Formula	Symmetry	Method	Result
h-TmMnO3	-	r²SCAN+U	average volume of thulium atoms by Bader partitioning 11.8 Å^3; average volume of manganese atoms by Bader partitioning 9.1 Å^3; average volume of oxygen atoms by Bader partitioning 13.0 Å^3
Ni6GaAl2	P-3m1	DFT-r2SCAN	average volume of nickel atoms by Bader partitioning 13.2 Å^3; average volume of gallium atoms by Bader partitioning 11.7 Å^3; average volume of aluminum atoms by Bader partitioning 5.5 Å^3